We ran Boltzmann equation in the hybrid HSE06 on BaMgMn₂O₆ (space group P-31m, No. 162) (temperature: 300) and found that its mode-averaged phonon linewidth normalized by frequency at 300 K with the HSE06 hybrid functional is 1.0 % and its coherence fraction κ_C/κ_L at 300 K (HSE06, BTE) is 3.65 %.

We ran Boltzmann equation in the hybrid HSE06 on Mg₇CrS₈ (space group I4/mmm, No. 139) (temperature: 300) and found that its mode-averaged phonon linewidth normalized by frequency at 300 K with the HSE06 hybrid functional is 1.9 %.

When CaHf4TiCo4PtSb6 (space group P3m1) (temperature: 300) is calculated with Boltzmann equation in the hybrid HSE06, the mode-averaged phonon linewidth normalized by frequency at 300 K with the HSE06 hybrid functional is 0.5 % and the coherence fraction κ_C/κ_L at 300 K (HSE06, BTE) is 2.30 %.

We ran Boltzmann equation in the hybrid HSE06 on copper indium sulfide (space group P3m1, No. 156) (temperature: 300) and found that its mode-averaged phonon linewidth normalized by frequency at 300 K with the HSE06 hybrid functional is 28.3 %.

We ran Boltzmann equation in the hybrid HSE06 on GaV₂O₄F (space group C2/m, No. 12) (temperature: 300) and found that its mode-averaged phonon linewidth normalized by frequency at 300 K with the HSE06 hybrid functional is 0.9 % and its coherence fraction κ_C/κ_L at 300 K (HSE06, BTE) is 1.66 %.

We ran Boltzmann equation in the hybrid HSE06 on RbCrVO₃F₃ (space group P2₁/m, No. 11) (temperature: 300) and found that its mode-averaged phonon linewidth normalized by frequency at 300 K with the HSE06 hybrid functional is 3.8 % and its fraction of the lattice thermal conductivity due to wave-like tunneling at 300 K with the HSE06 hybrid functional is 44 %.

We ran Boltzmann equation in the hybrid HSE06 on AgBe₃AlO₅ (space group R-3m, No. 166) (temperature: 300) and found that its mode-averaged phonon linewidth normalized by frequency at 300 K with the HSE06 hybrid functional is 0.5 % and its coherence fraction κ_C/κ_L at 300 K (HSE06, BTE) is 1.00 %.

When NiGeO₃ (space group C2/c, No. 15) (temperature: 300) is calculated with Boltzmann equation in the hybrid HSE06, the mode-averaged phonon linewidth normalized by frequency at 300 K with the HSE06 hybrid functional is 1.3 % and the fraction of the lattice thermal conductivity due to wave-like tunneling at 300 K with the HSE06 hybrid functional is 4.00 %.

We ran Boltzmann equation in the hybrid HSE06 on Ni₁₀Ge₃O₁₆ (space group R-3m, No. 166) (temperature: 300) and found that its mode-averaged phonon linewidth normalized by frequency at 300 K with the HSE06 hybrid functional is 1.5 % and its fraction of the lattice thermal conductivity due to wave-like tunneling at 300 K with the HSE06 hybrid functional is 4.00 %.